Calculated properties

Compound & Space group & Case & Theory & Remark & E − E(nonmagnetic) per 4-atom cell [eV] \\
\hline
platinum silicide (PtSi) & Pnma & freestanding nanowire (growth direction [010], diameter 0.46 nm), 4 atoms per repeat, as Pt2Si2, in a competing spin state with moments of up to 0.16 μB that sum to 0.52 μB & PBEsol on rescaled r2SCAN geometries & the relaxation wasn't fully converged; functionals differ widely on its moments; its moments gain little, and may vanish with more k-points & 0.00 \\